Simulation summary

Within r²SCAN+rVV10, Ca₃PbMo₂O₁₀ (space group Pmm2) (remark: doubtful: the cell and its end members may not have kept one structure) is found to have a mixing energy relative to Pb₂MoO₅ and Ca₂MoO₅ in the I4mm structure of 1.188 meV per atom.
The (1 1 0) surface of Sc₈C₂O (space group C2/m) (5.6 Å film) was studied in DFT-LDA (remark: doubtful: it includes the strain energy of another functional's geometry), where its surface energy per unit area equals 1.55 J/m2.
Ti2VNb2Cr2 (space group C2/m) was studied in DFT-LDA (remark: doubtful: it includes the strain energy of another functional's geometry), where its mixing energy relative to Ti₃Nb₂Cr₂ and V₃Nb₂Cr₂ in the C2/m structure equals 23.35 meV per atom.
The (100) surface of Mg2Cd2HgTe5 (space group Imm2) (9.2 Å film) was studied in DFT (PBEsol), where its EA equals 3.82 eV.
Within DFT (r2SCAN), a neutral Ni vacancy in NiBi2O6 (space group Pnnm) (36-atom cell, from the pure elements) is found to have a formation energy E_f of 5.84 eV.
Within hybrid DFT (HSE06), the (1 1 0) surface of ordered Zr₀.₈Ti₀.₂C (space group I4/mmm) (4.6 Å film) is found to have a computed band gap of 0.00 eV.
The neutral La self-interstitial (Laᵢ) in La₂Cu₆P₃ (space group P31m) (33-atom cell) was studied in BEEF-vdW, where its mean density of states in a window of roughly ±0.4 eV centred on E_F equals 0.345 states/eV per atom.
Within DFT (r2SCAN), a neutral vacant Cd site (VCd) (next to 1 S and 3 Se) in ordered CdS₀.₂Se₀.₈ (space group I4̄) (30-atom cell, from the pure elements) is found to have a formation energy E_f of 4.06 eV.
A neutral Sc-on-Cu antisite in ScPdCu (space group Cmcm) (36-atom cell) was studied in DFT (r2SCAN), where its mean density of states in a window of roughly ±0.4 eV centred on E_F equals 0.588 states/eV per atom.
A Pb-on-Al substitution (PbAl) in Ta₅AlSi₂ (space group Fmmm) (1 in 4) was studied in DFT (PBEsol), where its mean density of states in a window of roughly ±0.4 eV centred on E_F equals 0.306 states/eV per atom.
Within SevenNet-0 (machine-learned potential), a neutral Mo-on-Nb antisite (MoNb) (site 1 of 2) in ordered Ta₀.₂₅Nb₀.₇₅Mo (space group Pmmm) (32-atom cell, from the pure elements) is found to have a formation energy E_f of 0.32 eV.
A Mg-on-Co substitution (MgCo) in Heusler NbCo₂Al (1 in 16) was studied in vdW-DF2 (remark: doubtful: it includes the strain energy of another functional's geometry), where its substitution energy E_sub equals 1.61 eV.
A Ti-on-Nb substitution (TiNb) (site 3 of 3) in ordered Ta₀.₂₅Nb₀.₇₅P (space group Cm) (11.1% Ti) was studied in DFT-LDA, where its computed electronic gap between occupied and empty levels equals 0.000 eV.
The (1 0 0) surface of Fr₂WOCl₅ (space group I4mm) (3.6 Å film) was studied in r²SCAN+rVV10, where its surface energy per unit area equals 0.20 J/m2.
Within DFT (r2SCAN), TaRhCu₂Ni₂ (space group Imm2) is found to have a mean density of states in a window of roughly ±0.4 eV centred on E_F of 0.697 states/eV per atom, an arithmetic mean of the Voigt and Reuss shear moduli of 105.2 GPa, a Hill-averaged Young's modulus of 274.6 GPa, a mixing energy relative to TaRhNi₄ and TaRhCu₄ in the F4̄3m structure of 13.59 meV per atom, an isotropic Poisson ratio (VRH) of 0.306 and a polycrystalline longitudinal sound velocity of 5.608 km/s.
Hf substituting for Ta in C15 TaV2 (space group Fd-3m) (1 in 8) was studied in DFT (PBEsol), where its mean density of states in a window of roughly ±0.4 eV centred on E_F equals 1.370 states/eV per atom.
Within r²SCAN+rVV10, TiMnSe₄ (space group C2/m) is found to have a volume per atom of 21.6 Å³/atom.
Within hybrid DFT (HSE06), the (112̄0) surface of CsLuTe₂ (space group R3̄m) (6.6 Å film) is found to have an EA of 2.36 eV.
ZnIn₂VO₆ (space group P1) was studied in r²SCAN+D3(BJ)-ATM, where its highest spin moment of any atom equals 0.817 μB.
monoclinic indium niobate was studied in PBEsol+DMFT, where its largest long-lived d-shell local moment in the paramagnetic state equals 0.007 μB and its largest instantaneous d-shell magnetic moment equals 1.354 μB.
Rb₂CdFCl₃ (space group Immm) was studied in DFT (PBEsol), where its bulk modulus B_0 equals 26 GPa.
A Sb-on-Se substitution (SbSe) (site 4 of 8) in WTiMo₂Se₈ (space group Cm) (1 in 16) was studied in rVV10, where its mean density of states in a window of roughly ±0.4 eV centred on E_F equals 0.379 states/eV per atom.
Fr₂VOF₅ (space group I4mm) was studied in hybrid DFT (HSE06), where its computed band gap equals 4.93 eV.
Within DFT (PBEsol), a (110) slab of Pd₂Au₈Ag (about 8 Å thick (on the ordered crystal's own axes), with Hg for the outermost Au) (remark: doubtful) is found to have a mean density of states in a window of roughly ±0.2 eV centred on E_F of 0.333 states/eV per atom.